Calculated properties

When Co5Cu3 in P-6m2 (biaxial ε∥ = +1.2%, (0001) plane) is calculated with EAM (force field), the strain energy per atom is 3.080 meV per atom and the mean in-plane stress σ∥ (positive = tensile) is 3.461 GPa.